DFT results

HSE06 predicts that a manganese dopant on an iron site (Mn_Fe) in MgFe2O4 (space group P2/m, No. 10) (1/8 substitution) has a theoretical largest energy gap near the Fermi level of 2.207 eV, a theoretical highest occupied to lowest unoccupied eigenvalue gap of 2.207 eV, a net μ_spin per cell of 1 Bohr magnetons and a maximum site-projected spin moment of 3.988 Bohr magnetons.
GAM predicts that Pb substituting for Ag (14-fold site) in SrAg6Sn2 (space group P4/mmm) (1 in 24) (remark: doubtful: it includes the strain energy of another functional's geometry) has a substitution energy E_sub of 0.33 eV.
MACE-MPA-0+D3(BJ) (machine-learned potential) gives a silicon dopant on an oxygen site (Si_O) (6-fold site) in Ba3SrNb2O9 (space group P-3m1, No. 164) (1/18 substitution) a substitution energy E_sub of 7.99 eV.
PET-OMat-S (machine-learned potential) predicts that a neutral calcium vacancy (V_Ca) (site 2 of 5) in SrCa11 (space group P4/mmm, No. 123) (Sr-rich environment, 24 atoms per supercell) has a formation enthalpy of 1.01 eV.
r2SCAN+SOC gives neutral interstitial nitrogen (N_i) in HfTi3C2 (space group P63/mmc, No. 194) (cell size N_atoms = 48) a near-Fermi-level density of states (DOS, window half-width ≈ 0.4 eV) of 0.537 states/eV per atom.
PBEsol predicts that Fe5Pt4Ni (space group Pmmm) has a lowest zone-center optical phonon frequency (negative if imaginary) of 43.49 1/cm.
HSE06 gives a neutral antimony vacancy (V_Sb) in In5Ga3P6Sb2 (space group Fmm2, No. 42) (vs. pure elements, 32 atoms/cell) (remark: doubtful: it includes the strain energy of another functional's geometry) a formation enthalpy of 2.91 eV.
MS-PBEl predicts that a Zr2TiCu(110) slab (space group P4/mmm, No. 123) (film 8.7 angstroms in thickness) (remark: doubtful: it includes the strain energy of another functional's geometry) has a surface energy σ of 1.69 J/m^2.
PBEsol gives a neutral Te vacancy (site 1 of 2) in La8GeTe4S3 (space group R-3m) (32-atom cell, from the pure elements) a formation enthalpy of 3.64 eV.
MACE-MPA-0 (machine-learned potential) gives Cu2NiPd4 (space group C2/m, No. 12) an E_f of -0.04 eV/atom.
r2SCAN+SOC gives a neutral zirconium-on-barium antisite (Zr_Ba) in Ba2LaZrO6 (space group C2/m, No. 12) (vs. pure elements, 30 atoms/cell) (remark: doubtful: it includes the strain energy of another functional's geometry) a formation enthalpy of -5.34 eV.
r2SCAN+D3(BJ)-ATM predicts that ZrAuGa (space group Pnma, No. 62) has a near-Fermi-level density of states (DOS, window half-width ≈ 0.4 eV) of 0.345 states/eV per atom.